DFT-r2SCAN run on F at the (11-22)[1-100] symmetric tilt grain boundary of hcp Ru, one solute atom per 0.95 nm² (remark: not checked against measurements; the host has moments that may be an artifact) finished: free-surface segregation energy, ΔE_seg^FS, relative to substitutional solute in bulk Ru, with the solute where cleavage leaves it (negative = segregation favored) = -4.84 eV